Calculated properties

Crystal & Symmetry & Case & Theory & Remark & Result \\
\hline
SrV$_{2}$O$_{6}$ & C2/m & Sr$_{i}$ & r²SCAN with HSE06 band edges & further charges may be stable; The perfect crystal gains by a distortion that a defect or a carrier set off in another calculation, so it is probably unstable at 0 K, and these numbers are for the undistorted form & emission width at 300 K (hole capture at charge +1) 0.64 eV \\
ScAuAl$_{4}$Ge$_{2}$ & R$\bar{3}$m & (10$\bar{1}$1) slab, outermost layer half a plane of Sc, subsurface Al & r²SCAN & - & work function 3.91 eV \\
diamond cubic Si & Fd-3m & Pd on Si's site next to interstitial H & HSE & another spin is within 0.1 eV & net spin moment (charge -1) 0 μB \\
NiPt$_{2}$O$_{6}$ & P$\bar{3}$1m & - & r²SCAN & - & formation energy -0.60 eV/atom \\
RbTiBr3 & P-1 & (001) surface, ending in RbBr over 2 Br, from the bulk band edges & HSE & - & ionization energy 4.24 eV \\
LiHo$_{3}$Ge$_{2}$O$_{8}$F$_{2}$ & C2/c & S$_{F}$ & r²SCAN with HSE06 band edges & further charges may be stable & unpaired electrons (charge +3) 0.00; unpaired electrons (charge +1) 0.00; unpaired electrons (charge 0) 1; unpaired electrons (charge -1) 0.00 \\
SrIn$_{3}$ & P6$_{3}$/mmc & In vacancy diffusion, path: the easiest & r²SCAN on a learned potential's paths & - & migration barrier 0.33 eV \\
Hf$_{3}$SiO$_{8}$ & I$\bar{4}$2m & neutral Va$_{Hf}$, Wyckoff 4d, x = 0, y = 0.5, z = 0.25, hafnium-rich growth conditions & r²SCAN & - & unrelaxed formation energy 18.29 eV; change of net moment 2 μB \\
SrGa$_{2}$Ge$_{2}$O$_{8}$ & P2$_{1}$/c & Va$_{Sr}$ & r²SCAN with HSE06 band edges & further charges may be stable & emission width at 300 K (electron capture at charge -1) 0.70 eV \\
Mg(BF4)F & C2/c & (110) surface, ending in half a plane of F over B, half a plane of F and 2 F, from the bulk band edges & r²SCAN & - & electron affinity 2.47 eV \\
Yb2O2Se & P-3m1 & - & r²SCAN & - & net magnetic moment 0.36 μB/atom \\
GdV$_{0.375}$Ga$_{0.625}$O$_{3}$ & Pnma & chemically disordered alloy & HSE & - & calculated band gap 2.84 eV \\
Nb2Ir2InSb & I-42d & (101) surface, ending in half a plane of Ir over NbSb & r²SCAN & - & outer atoms move out from slab middle (Ir) -0.22 Å \\
ordered W$_{0.5}$Mo$_{0.5}$Se$_{2}$ & P$\bar{6}$m2 & Re$_{W}$, in the growth environment that most promotes this defect & r²SCAN+rVV10 with HSE06 band edges & - & formation energy with Fermi level at valence band top (charge +1) -0.08 eV; formation energy with Fermi level at valence band top (charge 0) 0.99 eV; formation energy with Fermi level at valence band top (charge -1) 2.77 eV \\
LuNbO$_{4}$ & P2/c & Lu$_{i}$, in the growth environment that most promotes this defect & r²SCAN with HSE06 band edges & - & formation energy with Fermi level in mid gap 1.81 eV \\
L21 Co$_{2}$TaGa & - & (100) slab, outermost layer half a plane of Co, subsurface TaGa & r²SCAN & - & work function 4.16 eV \\
RbHfF$_{5}$ & Cmce & Ba$_{Rb}$ & r²SCAN with HSE06 band edges & further charges may be stable & transition level above valence band (+1/0) 7.39 eV; transition level below conduction band (+1/0) 1.73 eV \\
Ru$_{2}$HfSi & Fm$\bar{3}$m & H$_{i}$ & r²SCAN with HSE06 band edges & - & unpaired electrons (charge +1) 0.00; unpaired electrons (charge 0) 1 \\
B2 ThTe & - & (111) slab, outermost layer Te, subsurface Th & r²SCAN+rVV10 & - & work function 4.03 eV \\
rock salt YTe & Fm$\bar{3}$m & neutral Va$_{Y}$, Y-rich & r²SCAN+rVV10 & - & unrelaxed formation energy 0.28 eV \\
Sr$_{2}$YSbO$_{6}$ & R$\bar{3}$ & (01$\bar{1}$2) slab, outermost layer O, subsurface 2 Sr, from the bulk band edges & HSE & - & ionization energy 5.37 eV \\
tetragonal O6 Sc1 Sn1 Ta1(110) surface & P42nm & outermost layer 3 O, subsurface Sc2Sn2Ta2O6 & r²SCAN & - & filled surface states above valence top 0.52 eV; empty surface states below conduction bottom 0.13 eV; tensile surface stress averaged over directions 0.6 N/m \\
BaFe4InO7 & P21 & (001) surface, ending in Fe over O, from the bulk band edges & r²SCAN+U & - & ionization energy 4.96 eV \\
3C-SiC & F$\bar{4}$3m & O$_{C}$-C$_{Si}$ associate & HSE & - & net spin moment (charge +2) 0 μB; net spin moment (charge +1) 1 μB \\